DFT results

1. Ca$_4$Gd$_3$At$_{17}$ (C2/m): r2SCAN cell volume per atom 47.5 Å³/atom
2. Lu$_4$V$_3$ReO$_{14}$ (lutetium vanadium rhenium oxide) (R-3m): r2SCAN+U cell volume per atom 11.3 Å³/atom